According to rev-vdW-DF2, the band of the Si-N stretch of NH2 bonded to Si (3 modes per cell) at the reacting site before the step N-H* + Si(nPr)Cl3 → N-Si(nPr)Cl2* + HCl on β-Si3N4(0001) with 6.0 NH2/nm² and 6.0 NH/nm² (1.5 nm² per periodic cell) (remark: such values missed their lab check in r2SCAN+rVV10) has an ω_harm (intensity-weighted mean) of 807 cm^-1.
According to PBEsol, the band of the C-H stretch of CH bonded to two C and Ir (the higher in wavenumber of 2 such; 4 modes per cell) at the reacting site after the step RuCp2 → Ru(C5H5)* + C5H5* on Ir(111), with a quarter layer of O in fcc hollows (2×2) (1.0 nm² cell) (remark: such values missed their lab check in r2SCAN+rVV10; the product may have lower forms) has an ω_harm (intensity-weighted mean) of 3104 cm^-1.
According to rev-vdW-DF2, the band of the skeletal bend at N bonded to two C and Hf (mixed with the symmetric N-C stretch of CH2 bonded to C and N; rock of CH3 bonded to C; the highest in wavenumber of 3 such; one mode per cell) at the reacting site after the step Si-H* + Hf(NEt2)4 → Si-Hf(NEt2)3* + HNEt2 on H-terminated Si(100)-(2×1) (one H per dimer atom) (1.2 nm² per periodic cell) (remark: the product may have lower forms) has a harmonic frequency of 553 cm^-1.
According to r2SCAN+rVV10, the band of the antisymmetric Si-C stretch of CH3 bonded to Mo and Si (one mode per cell) at the reacting site before the step F* + SiMe3* → SiMe3F (earlier: SiMe3F dissociates at its bond to F) on bare Mo(110) surface (1.1 nm² per periodic cell) (remark: such values missed their lab check in r2SCAN+rVV10) has a harmonic frequency of 644 cm^-1.
According to HSE06 at r2SCAN's lattice, the (Si_Al + O_i) complex in α-Al2O3 in R-3c, no. 167 (charge +1, C1 symmetry, local vibrational mode: the 2nd highest of 2, shared by the defect's O and Si) (remark: its lab check passed, but had no case like this) has a harmonic vibrational frequency of 947 cm^-1.
At the RPBE at r2SCAN's lattice level, the (B_Ga + H_i) complex in cubic AsGa (charge -1, C3v symmetry, local vibrational mode: the highest of 4, mainly a stretch of B-H) shows a harmonic wavenumber for a supercell of 64 lattice sites with single-k-point sampling of 2393 cm^-1.
According to rev-vdW-DF2, the band of the bend of OH bonded to Si (mixed with the rock of CH3 bonded to N; antisymmetric N-C stretch of CH3 bonded to N; the higher in wavenumber of 2 such; one mode per cell) at the reacting site before the step O-Hf(C5H5)(NMe2)2* → O-HfH(C5H5)(NMe2)* + MeN=CH2 (earlier: HfCp(NMe2)3 binds at O-H and loses NMe2 as HNMe2) on α-cristobalite SiO2(101) surface with 4.9 single silanol groups per nm² (1.6 nm² per periodic cell) (remark: such values missed their lab check in r2SCAN+rVV10) has a harmonic frequency of 1177 cm^-1.
According to r2SCAN, Al on Mg's site next to B on Mg's site in MgO in Fm-3m (charge +1, Cs symmetry, local vibrational mode: the 3rd highest of 3) (remark: its lab check passed, but had no case like this) has a harmonic vibrational frequency of 763 cm^-1, a harmonic local-mode frequency with boron-10 substituted for the defect's boron-11 atom of 785 cm^-1 and a harmonic wavenumber after ¹⁶O → ¹⁸O isotopic substitution of one oxygen atom 1.55 Å from the defect's boron of 759 cm^-1.
According to RPBE at r2SCAN's lattice, the (C_i + F_i) complex in 4H-CSi (4H polytype, charge -2, Cs symmetry, local vibrational mode: the only one found about its light atoms, mainly a stretch of C-C) (remark: further local modes may be missing) has a harmonic vibrational frequency of 1267 cm^-1.
At the r2SCAN+rVV10 level, the band of the In-O stretch of O bonded to Ga, In and Sn (mixed with the Sn-O stretch of O bonded to Ga, In and Sn; one mode per cell) at the reacting site before the step O-SnMe3* + H2O → O-SnMe2(OH)* + CH4 (earlier: SnMe4 binds at O-H and loses Me as CH4) on InGaZnO4 (amorphous, surface OH: 6.9 nm⁻²) (1.2 nm² per periodic cell) (remark: such values missed their lab check in r2SCAN+rVV10; one small patch, and a learned potential made the glass) shows a harmonic frequency of 536 cm^-1.
At the HSE06 level, the (Al_Ge + F_i) complex in diamond-cubic Ge (at the measured lattice, charge -2, C3v symmetry, local vibrational mode: the 2nd highest of 2, 2-fold degenerate) shows a harmonic wavenumber for a supercell of 64 lattice sites with single-k-point sampling of 397 cm^-1.
According to RPBE at r2SCAN's lattice, C on O's site next to C on O's site in HfO2 in Pca21 (charge 0, at a 4-fold site of O, C1 symmetry, local vibrational mode: the highest of 2, mainly a stretch of C-C) (remark: its lab check passed, but had no case like this) has a harmonic vibrational frequency of 1345 cm^-1.
At the HSE06 at r2SCAN's lattice level, the (Al_La + Al_La) complex in hexagonal La2O3 in P-3m1, no. 164 (charge 0, Ci but nearly C2h symmetry, local vibrational mode: the 2nd highest of 7) (remark: its lab check passed, but had no case like this) shows a harmonic vibrational frequency of 730 cm^-1.
According to HSE06 at r2SCAN's lattice, the (In_Ga + Si_Ga) complex in α-GaN (charge +1, C1 symmetry, local vibrational mode: the 3rd highest of 7, mainly a stretch of N-Si) (remark: may lie within the host's longitudinal optical band) has a harmonic vibrational frequency of 779 cm^-1.
According to rev-vdW-DF2, the band of the Mo-Cl stretch of Cl bonded to Mo and Ru (one mode per cell) at the reacting site before the step MoCl3* → MoCl2* + Cl* (earlier: MoCl5 dissociates at its bond to Cl, then the fragment gives Cl to the face) on bare Ru(0001) surface (1.0 nm² per periodic cell) (remark: such values missed their lab check in r2SCAN+rVV10; other bonds also changed, which the equation doesn't show) has a harmonic frequency of 320 cm^-1.